Simulation summary

Formula, Space group, System, experiment, Theory, Remark, Result
Ga6AlPSb6, Imm2, -, -, DFT-r2SCAN, -, ρ_calc 5.207 g/cm³; mean nearest-neighbour distance 2.572 angstrom; cell parameter a 4.269 angstrom; b-axis length 29.92 angstrom; unit-cell parameter c 6.027 angstrom; mean P-site bond distance (CN = 4) 2.439 angstrom
AgBiSiSe4, I-4, -, -, DFT-r2SCAN, -, ρ_calc 5.625 g/cm³; mean nearest-neighbour distance 2.428 angstrom; cell parameter a 5.838 angstrom; unit-cell parameter c 11.45 angstrom; mean Bi-site bond distance (CN = 4) 2.848 angstrom
Ca-Y-Pt-Ga compound CaYPt2Ga, Imm2, -, -, DFT-r2SCAN, -, ρ_calc 9.400 g/cm³; mean nearest-neighbour distance 2.745 angstrom; cell parameter a 4.260 angstrom; b-axis length 5.650 angstrom; unit-cell parameter c 8.644 angstrom; mean Pt-site bond distance (CN = 10) 2.901 angstrom
Ta-Mn-Rh compound TaMnRh2, P4/mmm, -, -, DFT-PBEsol, -, ρ_calc 12.77 g/cm³; mean nearest-neighbour distance 2.654 angstrom; cell parameter a 2.881 angstrom; unit-cell parameter c 20.76 angstrom; mean Ta-site bond distance (CN = 12) 2.806 angstrom
Ru-Fe-Co-Ga compound RuFeCoGa, P4/nmm, -, -, DFT-PBEsol, -, ρ_calc 9.800 g/cm³; mean nearest-neighbour distance 2.480 angstrom
cadmium tin selenide CdSn4Se5, R-3m, -, -, DFT-r2SCAN, -, ρ_calc 6.165 g/cm³; mean nearest-neighbour distance 2.967 angstrom; cell parameter a 4.224 angstrom; unit-cell parameter c 51.37 angstrom; mean Cd-site bond distance (CN = 6) 2.888 angstrom
calcium chromium niobium oxide Ca2CrNbO6, C2/m, -, -, DFT-r2SCAN, -, ρ_calc 4.608 g/cm³; mean nearest-neighbour distance 2.047 angstrom; cell parameter a 9.433 angstrom; b-axis length 5.480 angstrom; unit-cell parameter c 5.492 angstrom; angle between the a and c axes of the conventional cell 125.4 degrees
CsCl-type LaSb, Pm-3m, -, -, DFT-r2SCAN, -, ρ_calc 6.908 g/cm³; mean nearest-neighbour distance 3.440 angstrom; cell parameter a 3.972 angstrom; mean Sb-site bond distance (CN = 8) 3.440 angstrom
Pd-Cd-Cu compound PdCdCu3, C2/c, -, -, DFT-r2SCAN, -, ρ_calc 9.880 g/cm³; mean nearest-neighbour distance 2.613 angstrom; cell parameter a 4.514 angstrom; b-axis length 13.97 angstrom; unit-cell parameter c 4.523 angstrom; angle between the a and c axes of the conventional cell 105.2 degrees
zinc indium nitride Zn7InN2, P4/mmm, -, -, DFT-PBEsol, -, ρ_calc 7.053 g/cm³; mean nearest-neighbour distance 2.247 angstrom; cell parameter a 3.769 angstrom; unit-cell parameter c 9.950 angstrom; average first-shell bond length around the Zn site 2.457 angstrom
Pt-Mn-Fe compound Pt6Mn5Fe, C2/m, -, -, DFT-PBEsol, doubtful, ρ_calc 14.90 g/cm³; mean nearest-neighbour distance 2.640 angstrom; cell parameter a 9.144 angstrom; b-axis length 5.528 angstrom; unit-cell parameter c 7.951 angstrom; angle between the a and c axes of the conventional cell 123.6 degrees
Sc-Hf-Li compound Sc5HfLi4, P4/mmm, -, -, DFT-r2SCAN, -, ρ_calc 3.292 g/cm³; mean nearest-neighbour distance 3.046 angstrom; cell parameter a 3.333 angstrom; unit-cell parameter c 19.57 angstrom; mean Li-site bond distance (CN = 8) 3.043 angstrom
ordered Ta0.5Nb0.5N, Pm, "ordered, space group Pm, 42% unlike pairs", -, DFT-r2SCAN, -, ρ_calc 10.95 g/cm³; mean nearest-neighbour distance 2.080 angstrom; cell parameter a 9.035 angstrom; b-axis length 2.913 angstrom; unit-cell parameter c 10.44 angstrom; angle between the a and c axes of the conventional cell 90.01 degrees
Ba2MnN3, P-1, -, -, DFT-PBEsol, -, ρ_calc 6.038 g/cm³; mean nearest-neighbour distance 2.066 angstrom; cell parameter a 5.868 angstrom; b-axis length 6.164 angstrom; unit-cell parameter c 6.930 angstrom; mean Ba-site bond distance (CN = 7) 2.871 angstrom
bcc Na, -, -, "density 0.971 g/cm³ (at STP), a = 4.291 Å (bcc)", DFT-PBEsol, -, ρ_calc 1.051 g/cm³; mean nearest-neighbour distance 3.613 angstrom; cell parameter a 4.172 angstrom; mean Na-site bond distance (CN = 8) 3.613 angstrom
Li2Se2SbPS2, Pm, -, -, DFT-PBEsol, -, ρ_calc 3.911 g/cm³; mean nearest-neighbour distance 2.424 angstrom; cell parameter a 3.942 angstrom; b-axis length 3.768 angstrom; unit-cell parameter c 33.37 angstrom; angle between the a and c axes of the conventional cell 92.61 degrees